Computed values

formula  symmetry  case  method  energy relative to the unstrained cell [meV/atom]  mean in-plane stress, positive in tension [GPa]
MgCd3Zn2S6  P3m1  +1% biaxial strain in the (0001) plane  PET-OMat-S+D3(BJ) (machine-learned potential)  1.446  1.020